DFT results

Q: What does r²SCAN+D3(BJ) give for Pt1 S3 Se1 Te1 (P1)?
A: The calculated band gap is 0.00 eV.

Q: What does r²SCAN+rVV10 give for the Ta-W-Mo compound Ta₃WMo₈ (Immm)?
A: The calculated band gap is 0.00 eV.

Task: estimate the GAM result for CaIn2Te3S (C2).
Answer: calculated band gap 1.29 eV

Task: estimate the MGGAC result for VPt3 (P21/m).
Answer: calculated band gap 0.00 eV

Q: What does HISS give for the (010) surface plane of V-Co compound V₅Co (Cmmm) (18.3 Å film)?
A: The calculated band gap is 0.00 eV.

Task: estimate the r²SCAN+rVV10 result for the (101̄0) surface plane of Hf-Ir-Rh-Al compound Hf₃Ir₂RhAl₃ (P6̄2m) (6.2 Å film).
Answer: calculated band gap 0.00 eV

Q: What does hybrid DFT (HSE06) give for the (100) surface plane of V-Mo compound V₂Mo₁₃ (P1̄) (10.2 Å film)?
A: The calculated band gap is 0.00 eV.

Task: estimate the DFT (r2SCAN) result for the (100) surface plane of Ir-Pt compound Ir₅Pt (Cmmm) (7.7 Å film).
Answer: calculated band gap 0.00 eV

Task: estimate the r²SCAN+rVV10 result for the (001) surface plane of tantalum nickel phosphide TaNi₄P₂ (P4₂/mnm) (8.7 Å film).
Answer: calculated band gap 0.00 eV

Q: What does HISS give for the (100) surface plane of P1 Si1 Ta1 (P4/nmm) (8.5 Å film)?
A: The calculated band gap is 0.00 eV.

Q: What does hybrid DFT (HSE06) give for the (101̄0) surface plane of D019 WIr₃ (P6₃/mmc) (4.8 Å film)?
A: The calculated band gap is 0.00 eV.

Task: estimate the optB88-vdW result for the (100) surface of CaAg2SnS4 (I-42m) (9.2 Å film).
Answer: calculated band gap 1.37 eV